Simulation summary

formula & symmetry & theory & result \\
\hline
Pt₂YGe & Pnma & r²SCAN & crystal density 12.57 g/cc; energy relative to competing phases -16 meV atom⁻¹; cohesive energy Ec 5.94 eV/atom; DOS at the Fermi level 0.32 per eV per atom \\
Cu₄Ca₃Si₄ & Immm & r²SCAN & crystal density 4.06 g/cc; energy relative to competing phases 6 meV atom⁻¹; cohesive energy Ec 4.12 eV/atom; DOS at the Fermi level 0.38 per eV per atom \\
RhV₆Si & Pm3̄ & r²SCAN+rVV10 & crystal density 6.98 g/cc; energy relative to competing phases 23 meV atom⁻¹; cohesive energy Ec 5.45 eV/atom; DOS at the Fermi level 1.13 per eV per atom \\
Sn₂NiLi₂ & I4₁/amd & r²SCAN & crystal density 5.73 g/cc; energy relative to competing phases -2 meV atom⁻¹; cohesive energy Ec 3.20 eV/atom; DOS at the Fermi level 0.38 per eV per atom \\
CaZn2Te3 & Cc & r²SCAN+rVV10 & crystal density 4.72 g/cc; energy relative to competing phases 165 meV atom⁻¹; cohesive energy Ec 3.02 eV/atom \\
Th₂C & R3̄m & vdW-DF-cx & crystal density 11.13 g/cc; energy relative to competing phases 41 meV atom⁻¹; DOS at the Fermi level 1.19 per eV per atom \\
GaCdBa₃ & Cmcm & r²SCAN+rVV10 & crystal density 4.89 g/cc; energy relative to competing phases 27 meV atom⁻¹; cohesive energy Ec 2.53 eV/atom; DOS at the Fermi level 0.63 per eV per atom \\
Sn₂Te₅ & C2/m & r²SCAN+rVV10 & crystal density 5.93 g/cc; energy relative to competing phases 74 meV atom⁻¹; cohesive energy Ec 2.87 eV/atom \\
Al₃MnTa₂ & P6₃/mmc & r²SCAN & crystal density 9.05 g/cc; energy relative to competing phases -35 meV atom⁻¹; cohesive energy Ec 5.35 eV/atom; DOS at the Fermi level 0.47 per eV per atom \\
Rb2TiV2O8 & P4bm & r²SCAN & crystal density 3.32 g/cc; energy relative to competing phases 9 meV atom⁻¹; cohesive energy Ec 5.66 eV/atom \\
La3NiAu3 & R-3 & r²SCAN+rVV10 & crystal density 10.51 g/cc; energy relative to competing phases 59 meV atom⁻¹; cohesive energy Ec 4.82 eV/atom; DOS at the Fermi level 0.77 per eV per atom \\
Al₃CoO₆ & R3 & r²SCAN & crystal density 4.60 g/cc; energy relative to competing phases 24 meV atom⁻¹; cohesive energy Ec 6.04 eV/atom \\
Er₄SiTe₃ & Cmmm & r²SCAN+rVV10 & crystal density 8.24 g/cc; energy relative to competing phases 7 meV atom⁻¹; DOS at the Fermi level 0.36 per eV per atom \\
AlCuFe & P4/nmm & r²SCAN & crystal density 6.59 g/cc; energy relative to competing phases 27 meV atom⁻¹; cohesive energy Ec 4.26 eV/atom; DOS at the Fermi level 0.45 per eV per atom \\
Zr₃SiO₈ & I4̄2m & r²SCAN & crystal density 5.53 g/cc; energy relative to competing phases 47 meV atom⁻¹; cohesive energy Ec 7.24 eV/atom \\
PbPrNa & P6₃/mmc & r²SCAN & crystal density 6.81 g/cc; energy relative to competing phases -40 meV atom⁻¹; DOS at the Fermi level 0.10 per eV per atom \\